Sn2Cu2Ca (space group No. 12) by DFT-LDA -> electronic DOS in a window of about ±0.2 eV centered on the Fermi energy 0.368 states/eV per atom